Task: estimate the HSE06 ΔSCF on r²SCAN+rVV10 geometries result for an O atom (in CO; bonded to C, and to Zn of the surface) of reacted CO (turned into CHO2 (with OH from the slab, on In and Zn)) on amorphous InGaZnO4 with 6.9 OH per nm² (coverage 0.86 per nm²) (remark: its lab check passed, but had no case like this; one small patch, and a learned potential made the glass; the surface is metastable, as it has a lower form; other products may be lower).
Answer: core-level O 1s binding energy (from the vacuum level of the adsorbate-free surface, calibrated to one measured line) 537.21 eV and core-level O 1s binding-energy shift (relative to the substrate's own line) 2.67 eV

Q: What does RPBE//r²SCAN+rVV10 give for the etch step (*NH)(*O)2SiF + H(g) → (*O)2SiHF + *NH• (H• breaking the Si-N back bond, from the Si side; NH in place of one of the site's O neighbours) on OH-covered SiO2 (101) surface (α-cristobalite model) with 4.9 (Si-O)3Si-OH groups per nm² (cell area 1.63 nm²) (remark: not checked against measurements)?
A: The adsorption energy before reaction (negative if bound) is 0.06 eV.